DFT results

* Ag3 Cs1 Se2 (C2/m), (100) surface plane, 7.6 Å slab: r2SCAN+rVV10 E_vac − E_VBM 3.81 eV
* SrMg2P2 (P-3m1), (11-20) surface, 10.7 Å film: mBEEF E_vac − E_VBM 4.57 eV